Computed values

When TlMn2InCl6 (space group C2/c) is calculated with r2SCAN+U+rVV10, the indium electric field gradient (Vzz) is -1.43 ×10²¹ V/m², the asymmetry parameter of the electric field gradient at In is 0.54, the In NQCC (absolute value) is 26.7 MHz and the highest zero-field quadrupole resonance frequency of the In nuclei is 4.35 MHz.
We ran r2SCAN+rVV10 on C₃H₇NO (space group P-1) and found that its effective mass mn* for electrons 5° away from [1−10] is 2.1 m_0, its effective mass mn* for electrons 18° away from [01−1] is 3.7 m_0 and its effective mass mn* for electrons 24° away from [110] is 6.1 m_0.
We ran r²SCAN on MoCdRa₂O₆ (space group Fm-3m) and found that its computed band gap is 2.72 eV.
We ran r²SCAN on CdYbGe (space group P-62m) and found that its G-modulus is 40.5 GPa, its tensile modulus is 99.9 GPa, its Poisson coefficient is 0.23, its ρ_calc is 8.91 g/cc, its inverse volume compressibility is 62.6 GPa and its universal anisotropy is 0.06.
We ran r²SCAN on Pd₁₂La₂Sb₇ (space group P-3) and found that its La 5d orbital occupancy per atom is 2.2, its occupied La 5d band centre relative to EF is -2.48 eV, its La 4f orbital occupancy per atom is 0.2, its occupied La 4f band centre relative to EF is -1.96 eV, its Pd 4d orbital occupancy per atom is 9.4 and its occupied Pd 4d band centre relative to EF is -3.22 eV.
When ordered Cs₀.₅K₀.₅CoCl₄ (space group P-1) is calculated with r2SCAN+U+rVV10, the energy above the convex hull is 82 meV atom⁻¹ and the ρ_calc is 2.68 g/cc.
When La2RhTe (space group P21/m) is calculated with r2SCAN+rVV10, the rhodium electric field gradient (Vzz) is -13.9 ×10²¹ V/m², the asymmetry parameter of the electric field gradient at Rh is 0.06, the tellurium electric field gradient (Vzz) is 3.59 ×10²¹ V/m² and the asymmetry parameter of the electric field gradient at Te is 0.80.
When Rh₃ZrHf₂ (space group P4/mmm) is calculated with r²SCAN, the average volume of hafnium atoms by Bader partitioning is 12.8 Å^3, the average volume of zirconium atoms by Bader partitioning is 15.0 Å^3 and the average volume of rhodium atoms by Bader partitioning is 21.3 Å^3.
We ran r2SCAN+rVV10 on Pb₂CaCl₆ (space group P4₂/mnm) and found that its calcium electric field gradient (Vzz) is 0.81 ×10²¹ V/m², its asymmetry parameter of the electric field gradient at Ca is 0.92, its Ca NQCC (absolute value) is 0.800 MHz, its highest zero-field quadrupole resonance frequency of the Ca nuclei is 0.156 MHz, its lead electric field gradient (Vzz) is 5.81 ×10²¹ V/m² and its asymmetry parameter of the electric field gradient at Pb is 0.73.
We ran r²SCAN on NiFe₂Mn (space group I4/mmm) and found that its reflectance (λ = 450 nm) is 62 %, its reflectance (λ = 550 nm) is 58 %, its reflectance (λ = 633 nm) is 58 % and its reflectance (λ = 650 nm) is 58 %.
When alpha-LiVO₅P is calculated with r2SCAN+U, the average volume of lithium atoms by Bader partitioning is 3.3 Å^3, the average volume of vanadium atoms by Bader partitioning is 7.0 Å^3, the average volume of phosphorus atoms by Bader partitioning is 2.7 Å^3 and the average volume of oxygen atoms by Bader partitioning is 14.3 Å^3.
We ran HSE06 on MgPuBr6 (space group P-31m) and found that its computed band gap is 1.99 eV.
We ran r2SCAN+rVV10 on TaCs₂SBr₅ (space group I4mm) and found that its elastic stiffness constant C11 is 32.0 GPa, its elastic stiffness constant C12 is 5.8 GPa, its elastic stiffness constant C13 is 10.9 GPa, its elastic stiffness constant C33 is 22.4 GPa, its elastic stiffness constant C44 is 10.2 GPa and its elastic stiffness constant C66 is 4.8 GPa.
We ran r²SCAN on Ni₃La₂Si₂ (space group C2/m) and found that its reflectance (λ = 450 nm) is 52 %, its reflectance (λ = 550 nm) is 53 %, its reflectance (λ = 633 nm) is 54 % and its reflectance (λ = 650 nm) is 55 %.
We ran r²SCAN on Sr2AgZn5 (space group Cmcm) and found that its width of the hyperbolic region is 0.00 eV and its mean imaginary dielectric constant ε₂ due to interband transitions at wavelengths of 800 to 2500 nm is 54.
We ran r²SCAN on IrRh₆Mn (space group P4/mmm) and found that its mean Bader effective charge QB of Mn is 0.89 e, its mean Bader effective charge QB of Rh is -0.13 e and its mean Bader effective charge QB of Ir is -0.14 e.
When Mn₄Ti₃P₄ (space group Immm) is calculated with r²SCAN, the density of states at the Fermi level is 0.56 per eV per atom.
When Sr4N2IF (space group R-3m) is calculated with r2SCAN+SOC, the spin splitting of the valence band is 0.00 meV, the VB spin-splitting coefficient α is 0.00 eV Å, the conduction-band spin splitting Δc is 0.00 meV and the linear spin-splitting coefficient of the conduction band is 0.00 eV Å.
When NbTa₂Se₄S₂ (space group P3m1) is calculated with r2SCAN+rVV10, the niobium electric field gradient (Vzz) is -7.10 ×10²¹ V/m², the asymmetry parameter of the electric field gradient at Nb is 0.00, the Nb NQCC (absolute value) is 54.9 MHz and the highest zero-field quadrupole resonance frequency of the Nb nuclei is 9.16 MHz.
When HfZr2 (space group Cmcm) is calculated with r²SCAN, the unscreened intraband plasma energy is 3.79 eV, the minimum unscreened ħω_p over polarizations is 3.22 eV, the lowest plasmon energy ħω_pl is 9.60 eV, the quasi-static Q_LSPR (−ε1/ε2) at 633 nm is 0.04, the solar absorptance αs (opaque) is 39 % and the T_vis of a 10 nm film is 16 %.
When SnZnZr₄C₂ (space group P-6m2) is calculated with r²SCAN, the V/N is 17.6 A^3/atom.
When ordered Hf₀.₅Ti₀.₅Ir (space group Cmcm) is calculated with r²SCAN, the shortest Ti–Ir distance is 2.66 Å and the shortest Hf–Ir distance is 2.76 Å.
When Sc₂La₂Si₂O (space group I4/mmm) is calculated with r²SCAN, the wavelength of the dip in reflectivity is 400 nm and the reflectivity at the bottom of the spectral dip is 40 %.
When TaRu2Pd (space group P4/mmm) is calculated with r²SCAN, the average volume of tantalum atoms by Bader partitioning is 12.4 Å^3, the average volume of ruthenium atoms by Bader partitioning is 15.5 Å^3 and the average volume of palladium atoms by Bader partitioning is 15.3 Å^3.
We ran r2SCAN+SOC on IrBr₂Cl (space group C2/m) and found that its spin splitting of the valence band is 0.00 meV, its VB spin-splitting coefficient α is 0.00 eV Å, its conduction-band spin splitting Δc is 0.00 meV and its linear spin-splitting coefficient of the conduction band is 0.00 eV Å.
When 99Ru Mössbauer spectroscopy of RuNiMg₂Sb₂ (space group Ibam) is calculated with r²SCAN, the isomer shift at Ru nuclei with respect to a metallic Ru absorber is -0.62 mm/s, the eQV_zz(Ru) is 0.23 mm/s, the ruthenium electric field gradient (Vzz) is 2.97 ×10²¹ V/m² and the asymmetry parameter of the electric field gradient at Ru is 0.87.
We ran r²SCAN on NbPd6Au (space group P4/mmm) and found that its V/N is 15.4 A^3/atom.
When Sn₂Cu₂YCa (space group P-3m1) is calculated with r²SCAN, the shortest Cu–Sn distance is 2.61 Å, the shortest Y–Cu distance is 3.08 Å and the shortest Ca–Sn distance is 3.31 Å.
When Ca3PbTi4O12 (space group Pm) is calculated with r²SCAN, the n-type DOS effective mass is 2.6 m_0, the effective density of states in the conduction band at 300 K is 1.1e+20 cm^-3, the spacing of the two lowest CBs is 0.07 eV, the mh is 2.0 m_0, the DOS effective mass m*_DOS (holes) is 2.6 m_0 and the 300 K effective density of valence-band states NV is 1e+20 cm^-3.
We ran r²SCAN on InCuNiY (space group F-43m) and found that its unscreened intraband plasma energy is 4.79 eV, its lowest plasmon energy ħω_pl is 13.14 eV, its quasi-static Q_LSPR (−ε1/ε2) at 633 nm is 0.68, its solar absorptance αs (opaque) is 38 %, its T_vis of a 10 nm film is 42 % and its mean imaginary dielectric constant ε₂ due to interband transitions at wavelengths of 800 to 2500 nm is 35.
When ordered Sr₀.₅Ca₀.₅RhN (space group P-4m2) is calculated with r²SCAN, the wavelength of the dip in reflectivity is 530 nm and the reflectivity at the bottom of the spectral dip is 40 %.
We ran r²SCAN on AlMoHf (space group Imma) and found that its density of states at the Fermi energy including spin-orbit interaction is 0.70 per eV per atom.